Te2SO7 in Pmn21, No. 31, substitutional vanadium impurity at the Te site
functional: DD-RSH-CAM
transition level above valence band (+1/0): 1.33 eV

SrRuIrO6 in P312, No. 149
functional: DFT (r2SCAN)
rms displacement along one axis at 0 K (Sr): 0.043 Å
rms displacement along one axis at 0 K (Ru): 0.032 Å
rms displacement along one axis at 0 K (Ir): 0.028 Å
rms displacement along one axis at 0 K (O): 0.057 Å

La4Ir in I41/amd, No. 141
functional: DFT (r2SCAN)
quadrupole coupling size (Ir): 1076 MHz
highest NQR line (Ir): 538 MHz

KIrCl2F4 in P42/mcm, No. 132
functional: DFT (r2SCAN)
quadrupole coupling size (Ir): 785 MHz
highest NQR line (Ir): 393 MHz